Simulation summary

RPBE//r2SCAN+rVV10 gives the reaction 2 C6H5S* → (C6H5S)2 at a full inhibitor layer of benzenethiol (bound by PhSH → C6H5S* + ½ H2; 5.4 per nm²) on clean (111) surface of copper (1.48 nm² cell) (remark: r2SCAN+rVV10 missed its lab check on layers' densities and losses; from a constrained structure, not a true saddle) an activation barrier of 1.44 eV.

PBEsol gives Zn-Ti co-doped wurtzite AlN with 16.7% Zn and 16.7% Ti on the cation sites ((0001) film at -1% biaxial strain, one quasi-random Al32Zn8Ti8N48 cell) (remark: not checked against measurements) a lattice constant a of 3.136 Å and a lattice constant c of 5.072 Å.

rev-vdW-DF2 gives BH2F* on Rh(111) (remark: some starts fell apart, so it may be short-lived) a zero-point energy change on adsorption of 0.02 eV, a net Bader charge on the adsorbate of -0.02 e, a work function change on adsorption (one adsorbate per 1.01 nm²) of -0.27 eV and a highest harmonic wavenumber of the adsorbate of 2613 cm-1.

HSE06 on r2SCAN geometries predicts that the 96 O atoms in InGaZnO4 (amorphous, quench rate = 270 K/ps) (defect-free, quenched sample 4) (remark: such values missed their lab check; a learned potential made the glass) has a mean size of the quadrupole coupling C_Q of ¹⁷O (over all) of 3.64 MHz, a mean size of the quadrupole coupling C_Q of ¹⁷O (over the 40 bonded to 3 metals) of 5.02 MHz and a mean size of the quadrupole coupling C_Q of ¹⁷O (over the 55 bonded to 4 metals) of 2.65 MHz.

LAK on r2SCAN geometries gives an In atom (bonded to 5 O; 2.84 Å from the defect) at interstitial H (charge -1; as a hydroxyl; nearest metals In at 2.5 Å, Zn at 2.7 Å, In at 2.8 Å, In at 2.8 Å and In at 3.1 Å) in amorphous 2:1:3 indium-gallium-zinc oxide (remark: such values missed their lab check, which had only other elements; a learned potential made the glass; it may ionize in a larger cell; metals trap two of the electrons, and in HSE06 such forms are almost never as stable as charge +1; includes a lasting rearrangement of the glass) a quadrupole coupling C_Q of ¹¹⁵In of 135 MHz.

one-shot HSE06 on r2SCAN+rVV10 orbitals and geometries gives an unsupported (101) nanosheet comprising 12 cationic layers of orthorhombic Pca21-ZrO2 (polar axis c, with 3 H2O taken up on each face and 1 × (H⁺ taken off on the positive face and H⁺ added on the negative face) per 37 Å² cell) (remark: not checked against measurements; sensitive to the arrangement of H; the k-mesh can miss a band edge) an electron affinity (from the bulk band edge, polarization's positive face) of 0.66 eV and an electron affinity (from the bulk band edge, polarization's negative face) of 0.52 eV.

r2SCAN on HSE06 geometries gives an Al–vacancy defect pair (Al_Ti–V_O) in rutile (TiO2) (charge 0, spin 1/2, about C1 symmetry) a net spin on all the Al atoms of 0.00 electrons, a net spin on all the O atoms of 0.02 electrons and a net spin on all the Ti atoms of 0.97 electrons.

transition-state theory on HSE06-D3(BJ)//r2SCAN+rVV10 with a CCSD(T) cluster correction gives the etch step (*Ge)3GeH + HF(g) → (*Ge)3GeF + H2(g) (HF replacing H) on Ge(111) surface with each topmost Ge atom bonded to one H atom (1.25 nm² cell) (remark: r2SCAN+rVV10 missed its lab check on barriers) a log10 of the rate of crossing the barrier in s⁻¹ (from the gas at 1 Torr, per free site, 25 °C) of -23.8, a log10 of the rate of crossing the barrier in s⁻¹ (from the gas at 1 Torr, per free site, 250 °C) of -12.0 and a log10 of the rate of crossing the barrier in s⁻¹ (from the gas at 1 Torr, per free site, 600 °C) of -5.6.